DFT results

Calculations on TaWN₂ [No. 25] with rev-vdW-DF2 yield a volume of 10.5 Å³ per atom. Calculations on In₄N₃Cl₃ [No. 8] ((001) biaxial strain, ε = -0.5%) with DFT (PBE) yield a volume of 22.2 Å³ per atom. Calculations on AuZn₃ [No. 166] with DFT (PBEsol) yield a density of states within about 0.2 eV of the Fermi level of 0.275 states/eV per atom. With DFT (PBEsol), we obtain for Ag₂Ni₃SbO₈ [No. 166] (at p = 8 GPa) a density of states within about 0.4 eV of the Fermi level of 0.428 states/eV per atom, a spin polarisation near the Fermi level of 70.04 % and a largest spin moment on one atom of 0.755 μB. With rev-vdW-DF2, we obtain for SnGe3Se4 [Pm] (+3.38% shear strain between [010] and [001]) a calculated smallest direct gap of 0.800 eV. Measurements on unstrained GaAs (sphalerite, F-43m) find a band gap of 1.42 eV (298 K). Calculations on 2H-GaAs ((0001) biaxial strain, ε = +0.75%) with GW (G₀W₀@PBE) yield a calculated band gap of 1.09 eV. With DFT (PBE), we obtain for ScLiC2 [P4/nmm] a volume of 10.8 Å³ per atom. With MACE-MPA-0 (machine-learned potential), we obtain for B2 OsSi (+3% shear, axes [110] and [001]) (remark: without LO-TO splitting) a top optical phonon of 235 cm⁻¹. With DFT (PBE), we obtain for zinc-blende AlP ((111) biaxial strain, ε = +1.6%) a volume of 21.4 Å³ per atom. With DFT (PBE), we obtain for TiSiO₄ [No. 216] (at p = 5 GPa) a volume of 20.1 Å³ per atom. Calculations on Ca₂ZrTiO₆ [No. 123] with DFT (PBEsol) (remark: doubtful) yield a hole mass (harmonic mean over directions) of 1.257 m_e. With DFT (PBEsol), we obtain for SrCaO₂ [No. 187] (keeping the BaCaO₂ lattice) a lowest optical phonon at the zone centre (negative if imaginary) of 108.7 cm⁻¹ and a mean electronic relative permittivity of 3.975. Calculations on LaTaO4 [I-4m2] (+0.5% uniaxial strain along [110]) with HSE06@PBE yield a calculated smallest direct gap of 4.800 eV. With DFT (PBEsol), we obtain for GdBrCl₂ [No. 6] (keeping the LaBrCl₂ lattice) a hole mass (harmonic mean over directions) of 1.964 m_e and a largest spin moment on one atom of 6.789 μB. With PET-MAD-S 1.6 (machine-learned potential), we obtain for TiRuIrAl [No. 99] (+3% uniaxial deformation along [001]) a lowest optical phonon at the zone centre (negative if imaginary) of 122.6 cm⁻¹. Calculations on Ga₃AlP₃As [No. 38] with DFT (PBE) yield a calculated band gap of 1.24 eV. Calculations on ZrSi₂O₆ [No. 21] (-4.5% (100) biaxial strain, out-of-plane dimension fixed) with PET-OMAD-S (machine-learned potential) yield an energy relative to the unstrained cell of 42.39 meV/atom and a mean in-plane stress, positive in tension of -8.545 GPa. With DFT (PBE), we obtain for a 2D slab of SnS₂ a mean in-plane Young's modulus of the sheet of 65.19 N/m. Calculations on Cd₂Zn₆S₇Se [No. 8] with DFT (PBEsol) yield a lattice constant a of 26.55 Å, a lattice constant b of 3.881 Å, a lattice constant c of 6.723 Å, a density of 4.561 g/cm³, a mean distance to the nearest neighbour of 2.352 Å and a β of the conventional cell of 104.7 °. Calculations on Bi₃AlO₆ [No. 146] with HSEsol yield a calculated band gap of 3.35 eV. Calculations on K₂LiOs₂O₆ [No. 148] with DFT (PBE) yield a lattice constant a of 5.444 Å, a lattice constant c of 18.40 Å, a density of 5.923 g/cm³, a mean distance to the nearest neighbour of 2.164 Å, a shortest distance from O to its first shell of neighbours of 2.003 Å and a longest distance from O to its first shell of neighbours of 2.009 Å. With r2SCAN meta-GGA, we obtain for SnSi3C4 [P-43m] (-1.6% uniaxial strain along [111]) a lowest optical phonon at the zone centre (negative if imaginary) of 228.3 cm⁻¹, a mean electronic relative permittivity of 7.313 and a long-wavelength refractive index (mean over directions) of 2.704. Calculations on Cu3In2AlO6 [C2/m] (+3% uniaxial strain along [001]) with PBEsol+D3 yield a mean electron mass of 0.48 electron masses. Calculations on NaBiSeTe [No. 156] with HSE06 hybrid DFT yield a calculated band gap of 1.20 eV.